The reaction [C2H3O2]* + MoO2Cl2 → Cl* + [C2H3O2]MoO2Cl at a full inhibitor layer of acetic acid (bound by AcOH + OH* → C2H3O2* + H2O; 3.4 per nm²) on amorphous SiO2 surface with an OH density of 4.1 nm⁻² (A = 1.45 nm² per cell) was studied in r²SCAN+rVV10 (remark: not checked against measurements; a higher saddle may lie on the way; an unconfirmed saddle; one patch of a glass that a learned potential made; the slab has a lower form), where its transition-state energy referenced to the reactants at infinite separation equals 0.71 eV and its activation energy from the adsorbed state equals 1.52 eV.

The reaction [C2H3O2]* + Ru(PhEt)(Et-chd) → [C2H3O2]Ru(PhEt)* + Et-chd (Ru(PhEt)(Et-chd) = (1-ethyl-1,4-cyclohexadiene)(ethylbenzene)ruthenium) at a full inhibitor layer of acetic acid (bound by AcOH → C2H3O2* + ½ H2; 7.6 per nm²), less one molecule per cell, on clean Ru(0001) (A = 1.57 nm² per cell) was studied in optB88-vdW//r²SCAN+rVV10 (remark: not checked against measurements; from a constrained structure, not a true saddle), where its transition-state energy referenced to the reactants at infinite separation equals 1.68 eV and its activation energy from the adsorbed state equals 2.48 eV.